Calculated properties

gas-phase dissociation HfF(NMe2)3⁺ → Hf(NMe2)3⁺ + F by ωB97M-V//ωB97X-D3(BJ) (remark: not checked against measurements) → 0 K dissociation energy 5.04 eV
gas-phase dissociation HfCp2(OMe)⁻ → HfCp2⁻ + OCH3 by ωB97M-V//ωB97X-D3(BJ) (remark: not checked against measurements; more diffuse functions might bind the anion more; the ion is at best metastable) → 0 K dissociation energy 4.93 eV
the gas-phase dissociation Li(OH)⁺ → Li + OH⁺ by ωB97M-V//ωB97X-D3(BJ) (remark: not checked against measurements) → 0 K dissociation energy 8.61 eV
gas-phase dissociation FeCpEt(CO)⁺ → FeCpEt⁺ + CO by ωB97M-V//ωB97X-D3(BJ) (remark: not checked against measurements; a ground state's spin is unsure; a structure keeps a stray imaginary mode) → 0 K dissociation energy 1.29 eV
gas-phase dissociation SnH3(SMe)⁺ → SnH3 + SMe⁺ by ωB97M-V//ωB97X-D3(BJ) (remark: not checked against measurements) → 0 K dissociation energy 3.52 eV
elimination of neutral PH₃ from gaseous Pt(CO)₃(PH₃)⁻ (a loosely bound anionic complex) to form Pt(CO)₃⁻ by ωB97M-V//ωB97X-D3(BJ) (remark: not checked against measurements) → 0 K dissociation energy 0.17 eV
the gas-phase dissociation Rh(O)H⁺ → RhH⁺ + O by ωB97M-V//ωB97X-D3(BJ) (remark: not checked against measurements; unsure, as CCSD(T) disagrees) → 0 K dissociation energy 2.66 eV
IrF₂(NH₂)⁺ → IrF(NH₂)⁺ + F (gas phase) by ωB97M-V//ωB97X-D3(BJ) (remark: not checked against measurements) → 0 K dissociation energy 3.76 eV